According to PBEsol at r2SCAN's lattice, a pair made of an In substitutional and the H interstitial in Si-I (charge state 0, C1 symmetry, close to Cs) has a d(H–Si) at the defect (64-atom host supercell, 1 k-point) of 1.523 Å.